Simulation summary

formula	case	method	remark	result
amorphous SiO2 surface at a coverage of 4.1 Si-CH3 groups per nm²	C atom (in a molecule with no bond to the surface; bonded to 3 H and C; one of 4 alike) of intact adsorbed Hf(NEtMe)4, surface concentration Γ = 0.69 nm⁻²	PBEsol ΔSCF on r2SCAN+rVV10 geometries	its lab check passed, but had no case like this; one small patch, and a learned potential made the glass	EB(C 1s) (adsorbate-free surface E_vac = 0, calibrated to one experimental line) 289.26 eV
bare W(110)	C atom (in C4H4; bonded to H and 2 C, and to 2 W of the surface) of reacted thiophene (split into C4H4 (on W) and S (on W)), coverage 0.88 per nm²	RPBE ΔSCF on r2SCAN+rVV10 geometries	its lab check passed, but had no case like this; other products may be lower	C 1s core-level binding energy relative to EF (calibrated against one experimental peak) 284.35 eV
Si3N4(0001) (β phase, NH2: 6.0 nm⁻², NH: 6.0 nm⁻²)	C atom (in C2H4O; bonded to 3 H and C) of reacted MeCHO (turned into C2H6NO (with NH2 from the slab, on Si)), surface concentration Γ = 0.67 nm⁻²	HSE06 ΔSCF on r2SCAN+rVV10 geometries	its lab check passed, but had no case like this; other products may be lower	EB(C 1s) (adsorbate-free surface E_vac = 0, calibrated to one experimental line) 289.09 eV
2×1-reconstructed Si(100) slab with both atoms of every dimer singly H-terminated	C atom (in C7H10Ru; bonded to 2 H and 2 C) of the adsorbed product of the step Si-H* + Ru(EtCp)(dmpd) → Si-Ru(EtCp)* + Hdmpd (dmpd = 2,4-dimethylpentadienyl), surface concentration Γ = 0.85 nm⁻²	HSE06 ΔSCF on r2SCAN+rVV10 geometries	its lab check passed, but had no case like this; the product may have lower forms	EB(C 1s) (adsorbate-free surface E_vac = 0, calibrated to one experimental line) 290.24 eV
half-monolayer (2×1) phase of O in triply coordinated sites on Mo(110)	C atom (bonded to H and 2 C, and to Mo of the surface) of intact adsorbed (benzene)(1,3-cyclohexadiene)ruthenium, surface concentration Γ = 0.89 nm⁻²	PBEsol ΔSCF on r2SCAN+rVV10 geometries	its lab check passed, but had no case like this; partly dissociated, with a bond stretched by over 18%; at best metastable, as a reacted form is lower	C 1s core-level binding energy relative to EF (calibrated against one experimental peak) 284.08 eV
bare Cu(111) surface	C atom (bonded to H and 2 N; C-N 1.33 to 1.35 Å) of intact adsorbed 1,2,4-triazole, surface concentration Γ = 1.14 nm⁻²	RPBE ΔSCF on r2SCAN+rVV10 geometries	its lab check passed, but had no case like this	C 1s core-level binding energy relative to EF (calibrated against one experimental peak) 286.00 eV
bare RuAl(110)	C atom (in C5H5Mg; bonded to H, 2 C and Mg; one of 5 alike) of reacted MgCp2 (split into C5H5Mg (on Al and Ru) and C5H5 (on Ru)), coverage 1.00 per nm²	RPBE ΔSCF on r2SCAN+rVV10 geometries	its lab check passed, but had no case like this; other products may be lower; a charge-transfer final state, so the main line may lie higher	C 1s core-level binding energy relative to EF (calibrated against one experimental peak) 284.26 eV
hydroxylated monoclinic HfO2(-111) surface (2.3 terminal OH/nm², 2.3 bridging OH/nm²)	C atom (in CO2; bonded to 2 O, and to O of the surface) of reacted CO2 (turned into CHO3 (with OH from the slab, on Hf)), surface concentration Γ = 0.76 nm⁻²	r2SCAN ΔSCF on r2SCAN+rVV10 geometries	its lab check passed, but had no case like this; other products may be lower; less sure, as electrons probably drifted into a level that the hole pulls down	EB(C 1s) (adsorbate-free surface E_vac = 0, calibrated to one experimental line) 295.34 eV
hydroxylated wurtzite ZnO(0001) (5.6 bridging OH/nm²)	C atom (in C5H7O2; bonded to H and 2 C) of reacted acetylacetone (enol) (split into C5H7O2 (on Zn) and H (on O)), surface concentration Γ = 0.92 nm⁻²	r2SCAN ΔSCF on r2SCAN+rVV10 geometries	the slab has an unscreened polarization field; the slab's own field lowers the top's lines by roughly 0.2 eV against the substrate's; other products may be lower	EB(C 1s) (adsorbate-free surface E_vac = 0, calibrated to one experimental line) 287.87 eV
gaseous (tert-butyl)tris(dimethylamido)tin (Sn(tBu)(NMe2)3)	C atom (bonded to 3 C and Sn), single molecule in vacuum	RPBE ΔSCF on r2SCAN+rVV10 geometries	-	C 1s binding energy (referenced to the vacuum level, calibrated to one measured line) 289.97 eV; XPS chemical shift of C 1s vs. C bonded to 4 H in CH4(g) -0.87 eV
pristine NiAl (110) facet	C atom (bonded to 2 O and C, and to Ni of the surface) of intact adsorbed CF3COOH, surface concentration Γ = 1.08 nm⁻²	r2SCAN ΔSCF on r2SCAN+rVV10 geometries	its lab check passed, but had no case like this	C 1s core-level binding energy relative to EF (calibrated against one experimental peak) 286.67 eV
bare Al(111) surface	C atom (bonded to 2 O and C, and to Al of the surface) of intact adsorbed acetic acid, surface concentration Γ = 0.91 nm⁻²	PBEsol ΔSCF on r2SCAN+rVV10 geometries	its lab check passed, but had no case like this	C 1s core-level binding energy relative to EF (calibrated against one experimental peak) 286.64 eV
bare TiN(100)	C atom (bonded to 3 H and C) of intact adsorbed EtCOOH, coverage 0.86 per nm²	r2SCAN ΔSCF on r2SCAN+rVV10 geometries	its lab check passed, but had no case like this; at best metastable, as a reacted form is lower; the hole is probably overscreened in this small cell; a charge-transfer final state, so the main line may lie higher	C 1s core-level binding energy relative to EF (calibrated against one experimental peak) 286.83 eV
pristine CoSi2(111) terminated by a complete Si–Co–Si triple layer	C atom (bonded to O, and to Co of the surface) of intact adsorbed CO, surface concentration Γ = 0.91 nm⁻²	r2SCAN ΔSCF on r2SCAN+rVV10 geometries	its lab check passed, but had no case like this	C 1s core-level binding energy relative to EF (calibrated against one experimental peak) 285.99 eV
Ru(0001), with a quarter layer of O in hcp hollows (2×2)	C atom (bonded to 3 H and C; one of 2 alike) of intact adsorbed 3-hexyne, coverage 0.99 per nm²	PBEsol ΔSCF on r2SCAN+rVV10 geometries	its lab check passed, but had no case like this	C 1s core-level binding energy relative to EF (calibrated against one experimental peak) 284.32 eV
bare (0001) surface of α-Al2O3	C atom (bonded to 2 H, C and Ga, and to Al of the surface) of intact adsorbed GaEt3, surface concentration Γ = 0.73 nm⁻²	HSE06 ΔSCF on r2SCAN+rVV10 geometries	its lab check passed, but had no case like this; at best metastable, as a reacted form is lower	EB(C 1s) (adsorbate-free surface E_vac = 0, calibrated to one experimental line) 289.38 eV
bare amorphous InGaZnO4	C atom (in C9H17N2Zr; bonded to H, 2 C and Zr; one of 5 alike) of reacted ZrCp(NMe2)3 (split into C9H17N2Zr (on O and Zn) and C2H6N (on Ga)), coverage 0.86 per nm²	PBEsol ΔSCF on r2SCAN+rVV10 geometries	its lab check passed, but had no case like this; one small patch, and a learned potential made the glass; other products may be lower	EB(C 1s) (adsorbate-free surface E_vac = 0, calibrated to one experimental line) 291.19 eV
gaseous dimanganese decacarbonyl (Mn2(CO)10)	C atom (bonded to O and Mn; one of 10 alike), single molecule in vacuum	r2SCAN ΔSCF on r2SCAN+rVV10 geometries	its lab check passed, but lacked some of these elements	C 1s binding energy (referenced to the vacuum level, calibrated to one measured line) 293.58 eV; XPS chemical shift of C 1s vs. C bonded to 4 H in CH4(g) 2.74 eV; initial-state contribution to the carbon 1s chemical shift from carbon with 4 bonded hydrogen neighbours in CH4 vapour 4.46 eV; final-state component ΔE_final of the C 1s shift from C bonded to 4 H in CH4 gas -1.72 eV